We ran HSE12 on Ni2Cr [I4/mmm, #139] and found that its DOS near E_F (about ±0.4 eV) is 0.609 states/eV per atom. When PbCs2SbH [P21/m, #11] is calculated with r²SCAN+rVV10, the calculated largest E_g near the Fermi energy is 0.551 eV and the calculated energy gap between occupied and unoccupied states is 0.551 eV.